Simulation summary

We ran r2SCAN+rVV10, without spin-orbit coupling, averaged at 300 K, over all directions on K3Mn2H2Cl5 (Immm) and found that its average hole effective mass is 1.61 m₀.
We ran r2SCAN+rVV10, without spin-orbit coupling, averaged at 300 K, over all directions on the praseodymium palladium oxide Pr₄PdO₇ (C2/m, no. 12) and found that its average hole effective mass is 1.96 m₀.
We ran r2SCAN, averaged at 300 K, over all directions on the strontium gold tin selenide SrAu₂SnSe₄ (I222, no. 23) and found that its average hole effective mass is 0.61 m₀.
When the beryllium gallium selenide BeGa₂Se₄ (I-4, no. 82) is calculated with r2SCAN+rVV10, without spin-orbit coupling, averaged at 300 K, over all directions, the average hole effective mass is 0.62 m₀.
We ran r2SCAN+rVV10, averaged at 300 K on HoAlTeO₆ (P312, no. 149) and found that its average hole effective mass is 4.16 m₀.
When Ca₂₃HgSb₈(BO₃)₈ (P3, no. 143) is calculated with r2SCAN, without spin-orbit coupling, averaged at 300 K, over all directions, the average hole effective mass is 2.16 m₀.
We ran r2SCAN, without spin-orbit coupling, averaged at 300 K, over all directions on Zn₁₆PbSn₇Si₈P₃₂ (P-4, no. 81) and found that its average hole effective mass is 0.45 m₀.
We ran r2SCAN, averaged at 300 K, over all directions on the lanthanum bismuth aluminum oxide LaBiAl₂O₆ (Cmc2₁, no. 36) and found that its average hole effective mass is 1.79 m₀.
When Li2ZnGeS4 (Pmn21) is calculated with r2SCAN, averaged at 300 K, over all directions, the average hole effective mass is 1.13 m₀.
When Mg₂SiO₄ (magnesium orthosilicate) (Fd-3m, no. 227) is calculated with r2SCAN, averaged at 300 K, over all directions, the average hole effective mass is 4.23 m₀.
We ran r2SCAN+rVV10, averaged at 300 K on AlGeO₂(AsO₄) (P1, no. 1) and found that its average hole effective mass is 6.70 m₀.
When the actinium tantalum oxide Ac₃TaO₇ (Cmcm, no. 63) is calculated with r2SCAN+rVV10, without spin-orbit coupling, averaged at 300 K, over all directions, the average hole effective mass is 2.64 m₀.
We ran r2SCAN+rVV10, averaged at 300 K on GeSi₂O₆ (Pnma, no. 62) and found that its average hole effective mass is 1.91 m₀.
We ran r2SCAN, without spin-orbit coupling, averaged at 300 K, over all directions on SrZnO₂ (strontium zinc oxide) (Pnma, no. 62) and found that its average hole effective mass is 2.21 m₀.
We ran r2SCAN, averaged at 300 K, over all directions on SiC (silicon carbide) (I-43d, no. 220) and found that its average hole effective mass is 0.71 m₀. Experiment gives SiC (6H, P63mc) a hole mass of 1 m_e (single overall value).
When LiZnBeAlSe₄ (Pc, no. 7) is calculated with r2SCAN+rVV10, without spin-orbit coupling, averaged at 300 K, over all directions, the average hole effective mass is 1.20 m₀.